DFT results

| compound | space group | method | remark | E_f [eV/atom] |
|---|---|---|---|---|
| YCo2B2 | Fddd | DFT-HSE06 | doubtful: it includes the strain energy of another functional's geometry | -0.31 |